hydroxylated α-Al₂O₃(0001) slab carrying 15.3 bridging OH groups per square nanometer of surface, surface O atom (bonded to H and 2 Al, and to Ga of the adsorbate; 0.1 Å above the adsorbate-free surface's top heavy atom) beside the adsorbed product of the step O-H* + O-GaEt2* → (O)2GaEt* + C2H6 (earlier: GaEt3 binds at O-H and loses Et as C2H6), surface concentration Γ = 0.73 nm⁻²
functional: HSE06 ΔSCF on r2SCAN+rVV10 geometries
remark: its lab check passed, but had no case like this; the product may have lower forms
BE(O 1s) relative to E_vac of the surface prior to adsorption (single-line experimental calibration): 536.71 eV
O 1s BE shift from the substrate signal: 2.56 eV

hydroxyl-covered monoclinic HfO₂(1̄11) with OH densities of 2.3 nm⁻² (terminal) and 2.3 nm⁻² (bridging), surface O atom (bonded to H and 2 Hf, and to W of the adsorbate; donating an H bond to O; 0.5 Å below the adsorbate-free surface's top heavy atom) beside the adsorbed product of the step W(CO)6 → W(CO)5* + CO, surface concentration Γ = 0.76 nm⁻²
functional: PBEsol ΔSCF on r2SCAN+rVV10 geometries
remark: its lab check passed, but had no case like this; the product may have lower forms
BE(O 1s) relative to E_vac of the surface prior to adsorption (single-line experimental calibration): 536.65 eV
O 1s BE shift from the substrate signal: 1.31 eV

bare Pd(111), O atom (bonded to H and C; donating an H bond to O) of intact adsorbed hexafluoroacetylacetone (enol), coverage 0.95 per nm²
functional: RPBE ΔSCF on r2SCAN+rVV10 geometries
remark: its lab check passed, but had no case like this
binding energy of the O 1s photoemission line (zero at the Fermi level, calibrated using one measured line): 532.14 eV

Si₀.₅Ge₀.₅(100) with Si–OH and Ge–H on every dimer, alternating sides along the dimer row, surface O atom (bonded to H, Si and Ge; 1.4 Å below the adsorbate-free surface's top heavy atom) beside intact adsorbed RuO4, surface concentration Γ = 0.82 nm⁻²
functional: r2SCAN ΔSCF on r2SCAN+rVV10 geometries
remark: its lab check passed, but had no case like this; one random arrangement of the alloy; at best metastable, as a reacted form is lower; a bond of the surface opens
BE(O 1s) relative to E_vac of the surface prior to adsorption (single-line experimental calibration): 537.29 eV

AlN(0001), with OH on three in four of the top Al atoms and H2O on the rest, surface O atom (bonded to H and Al; accepting an H bond from O, donating an H bond to Cl; 0.1 Å below the adsorbate-free surface's top heavy atom) beside reacted SiH2Cl2 (split into ClH2Si (on O) and Cl (with no bond to the surface)), coverage 1.00 per nm²
functional: r2SCAN ΔSCF on r2SCAN+rVV10 geometries
remark: its lab check passed, but had no case like this; the slab has an unscreened polarization field; the surface is metastable, as it has a lower form; the slab's own field lowers the top's lines by roughly 0.55 eV against the substrate's; other products may be lower
BE(O 1s) relative to E_vac of the surface prior to adsorption (single-line experimental calibration): 535.98 eV

pristine GaAs (110) facet, O atom (bonded to H and C) of intact adsorbed hexafluoroacetylacetone (enol), surface concentration Γ = 0.74 nm⁻²
functional: PBEsol ΔSCF on r2SCAN+rVV10 geometries
remark: its lab check passed, but had no case like this
BE(O 1s) relative to E_vac of the surface prior to adsorption (single-line experimental calibration): 537.29 eV

bare monoclinic ZrO2(-111), surface O atom (bonded to 2 Zr, and to C of the adsorbate; level with the adsorbate-free surface's top heavy atom) beside intact adsorbed CF3COOH, coverage 0.75 per nm²
functional: PBEsol ΔSCF on r2SCAN+rVV10 geometries
remark: its lab check passed, but had no case like this; at best metastable, as a reacted form is lower; a bond of the surface opens
BE(O 1s) relative to E_vac of the surface prior to adsorption (single-line experimental calibration): 536.93 eV
O 1s BE shift from the substrate signal: 1.59 eV

amorphous SiO2 with 4.1 OH per nm², surface O atom (bonded to Si, and to Ge of the adsorbate; level with the adsorbate-free surface's top heavy atom; one of 2 alike) beside the adsorbed product of the step O-H* + O-GeCl3* → (O)2GeCl2* + HCl (earlier: GeCl4 binds at O-H and loses Cl as HCl), coverage 0.69 per nm²
functional: HSE06 ΔSCF on r2SCAN+rVV10 geometries
remark: its lab check passed, but had no case like this; one small patch, and a learned potential made the glass; the surface is metastable, as it has a lower form; the product may have lower forms
BE(O 1s) relative to E_vac of the surface prior to adsorption (single-line experimental calibration): 538.10 eV
O 1s BE shift from the substrate signal: -0.07 eV

pristine Cu₂O (111) facet, surface O atom (bonded to 3 Cu, and to Si of the adsorbate; 0.1 Å above the adsorbate-free surface's top heavy atom) beside reacted Si(nPr)Cl3 (split into C3H7Cl2Si (on Cu and O) and Cl (on Cu)), surface concentration Γ = 0.81 nm⁻²
functional: HSE06 ΔSCF on r2SCAN+rVV10 geometries
remark: its lab check passed, but had no case like this; another termination may be more stable; the surface is metastable, as it has a lower form; includes a rearrangement of the slab; other products may be lower
BE(O 1s) relative to E_vac of the surface prior to adsorption (single-line experimental calibration): 537.15 eV
O 1s BE shift from the substrate signal: 1.47 eV

hydroxylated hexagonal La2O3(0001), with 10.0 OH per nm², O atom (in C3H7AlO; bonded to C and Al) of the adsorbed product of the step O-H* + O-AlMe(OiPr)* → (O)2Al(OiPr)* + CH4 (earlier: AlMe2(OiPr) monomer binds at O-H and loses Me as CH4), coverage 0.83 per nm²
functional: HSE06 ΔSCF on r2SCAN+rVV10 geometries
remark: its lab check passed, but had no case like this; one of several forms of this termination; the surface is metastable, as it has a lower form; the product may have lower forms; a little less sure, as it converged slowly
BE(O 1s) relative to E_vac of the surface prior to adsorption (single-line experimental calibration): 534.95 eV

W(110)/amorphous SiO₂/W(110) with an excess of 1.8 O atoms nm⁻², O atom (bonded to 2 Si at 1.62 to 1.65 Å with an angle of 141°; 1.9 Å from the defect's centre; 3.3 Å into the amorphous SiO2 from the electrode's outer plane) at an O vacancy (1.7 Å into the amorphous SiO2 from the electrode's outer plane) in a stack
functional: r2SCAN ΔSCF
remark: atoms' shifts narrowly missed their lab check; one small model of the interface; the stack has a lower, rebuilt form; the oxide's binding energies are probably too high
O 1s CEBE (zero at EF, scale calibrated to one measured line): 531.95 eV

a-InGaZnO₄ (6.9 OH/nm²), O atom (in C3H10NOSn; bonded to H and Sn, and to Ga of the surface) of the adsorbed product of the step O-SnMe(NMe2)2* + H2O → O-SnMe(NMe2)(OH)* + HNMe2 (earlier: SnMe(NMe2)3 binds at O-H and loses NMe2 as HNMe2), surface concentration Γ = 0.86 nm⁻²
functional: HSE06 ΔSCF on r2SCAN+rVV10 geometries
remark: its lab check passed, but had no case like this; one small patch, and a learned potential made the glass; the surface is metastable, as it has a lower form; the product may have lower forms
BE(O 1s) relative to E_vac of the surface prior to adsorption (single-line experimental calibration): 536.43 eV
O 1s BE shift from the substrate signal: 1.89 eV